DFT results

compound  space group  case  functional  remark  density of states within about 0.4 eV of the Fermi level [states/eV per atom]
ZnPb  Pm-3m  neutral Zn vacancy, 32-atom cell  r²SCAN  doubtful  0.437
BaPd2As2  P2/m  neutral V_Pd defect, supercell size: 30 atoms  r²SCAN  -  0.346
rock-salt hafnium monocarbide  Fm-3m  -  SCAN  -  0.125
IrPt3Si4  Pm  -  r²SCAN+rVV10  -  0.212